At the DFT-HSE06 level, Ba4Zr3TiO12 in Im-3m shows a magnetic moment of 0.0 Bohr magnetons per atom.
At the r²SCAN+U+rVV10 level, dittmarite-type KMnPO4·H2O shows a magnetic moment of 0.0 Bohr magnetons per atom.
At the DFT-r2SCAN level, W2ReOsB2 (tungsten rhenium osmium boride) in Fmm2, #42 shows a magnetic moment of 0.0 Bohr magnetons per atom.
At the r²SCAN+rVV10 level, CaTh2Br6 (calcium thorium bromide) in C2/m, #12 shows a magnetic moment of 0.0 Bohr magnetons per atom.
At the r²SCAN+rVV10 level, CoTeBr in C2/m, #12 shows a magnetic moment of 0.0 Bohr magnetons per atom.
According to r²SCAN+U, Li2FeScO4 (lithium iron scandium oxide) in Imma, #74 has a magnetic moment of 0.0 Bohr magnetons per atom.
At the DFT-r2SCAN level, LiFeNi2Sb2 (lithium iron nickel antimonide) in I-42d, #122 shows a magnetic moment of 0.5 Bohr magnetons per atom.
At the DFT-r2SCAN level, LiFeCrOsO6 in R3 shows a magnetic moment of 0.5 Bohr magnetons per atom.
At the DFT-r2SCAN level, RbHfF5 (rubidium hafnium fluoride) in P4/mmm, #123 shows a magnetic moment of 0.0 Bohr magnetons per atom.
According to DFT-r2SCAN, Cs6AuBiF (cesium gold bismuth fluoride) in F-43m, #216 has a magnetic moment of 0.1 Bohr magnetons per atom.
At the DFT-r2SCAN level, SiO2 in I4/mmm, #139 shows a magnetic moment of 0.0 Bohr magnetons per atom.
According to DFT-PBEsol, the W-Fe-Co compound W2Fe3Co in P63/mmc, #194 has a magnetic moment of 0.5 Bohr magnetons per atom.
According to DFT-PBE, LiTiTe2 (lithium titanium telluride) in P-3m1, #164 has a magnetic moment of 0.2 Bohr magnetons per atom.
At the r²SCAN+U level, Sr2FeWO6 in P21/c shows a magnetic moment of 0.0 Bohr magnetons per atom.
At the r²SCAN+rVV10 level, CdPb2O2Br2 in C2/m, #12 shows a magnetic moment of 0.0 Bohr magnetons per atom.
According to r²SCANh, Hf4Nb2O13 (hafnium niobium oxide) in Ima2, #46 has a magnetic moment of 0.0 Bohr magnetons per atom.
At the DFT-r2SCAN level, USb2 (uranium antimonide) in P4/nmm, #129 shows a magnetic moment of 0.0 Bohr magnetons per atom.
According to DFT-r2SCAN, BeFeCrO4 (beryllium iron chromium oxide) in Pnma, #62 has a magnetic moment of 0.3 Bohr magnetons per atom.
According to r²SCAN+rVV10, KMgInSb2 (potassium magnesium indium antimonide) in P3m1, #156 has a magnetic moment of 0.0 Bohr magnetons per atom.
According to r²SCAN+rVV10, TlLaSe2 in R-3m has a magnetic moment of 0.0 Bohr magnetons per atom.
At the DFT-r2SCAN level, the Li-Sm-Tl compound Li9Sm3Tl4 in C2, #5 (remark: 4f moments left out) shows a magnetic moment of 0.0 Bohr magnetons per atom.
According to DFT-r2SCAN, Ba2MnSnO6 (barium manganese tin oxide) in R-3m, #166 has a magnetic moment of 0.0 Bohr magnetons per atom.
According to DFT-r2SCAN, the Mn-Fe-Co-Ni compound Mn2Fe2Co3Ni in P4/mmm, #123 has a magnetic moment of 2.4 Bohr magnetons per atom.
At the DFT-HSE06 level, Pb3Zn3TeO14P2 in P321, #150 shows a magnetic moment of 0.0 Bohr magnetons per atom.
According to DFT-r2SCAN, GeSi2O6 in I-42m, #121 has a magnetic moment of 0.0 Bohr magnetons per atom.
At the r²SCAN+U+rVV10 level, NiCl2 (nickel chloride) in Pnnm, #58 shows a magnetic moment of 0.0 Bohr magnetons per atom.
At the DFT-PBE level, CaSe2 (calcium selenide) in Pnnm, #58 shows a magnetic moment of 0.0 Bohr magnetons per atom.
At the r²SCAN+U+rVV10 level, WMoCl6 in P312 shows a magnetic moment of 0.0 Bohr magnetons per atom.
According to r²SCAN+rVV10, Cu2Cr2Ti3Se8 (copper chromium titanium selenide) in P-3m1, #164 has a magnetic moment of 0.7 Bohr magnetons per atom.
According to DFT-PBE, the Li-Zr-Ir-Sn compound LiZrIrSn in F-43m, #216 has a magnetic moment of 0.0 Bohr magnetons per atom.
According to DFT-HSE06, Zn2GeSe4 in I-42m, #121 has a magnetic moment of 0.0 Bohr magnetons per atom.
At the DFT-r2SCAN level, the Ni-Cu-Al compound NiCuAl2 in P4/mmm, #123 shows a magnetic moment of 0.0 Bohr magnetons per atom.